{"compound": "GaAl2N3", "space_group": "I4/mmm", "method": "r2SCAN", "cell length a [Å]": 2.900, "c-axis lattice parameter [Å]": 12.32, "crystal density [g/cm^3]": 5.309, "mean nearest-neighbour (NN) spacing [Å]": 2.021, "minimum first-shell coordination distance d_min of Ga [Å]": 2.051, "longest Ga–X distance (X = first-shell neighbor) [Å]": 2.088}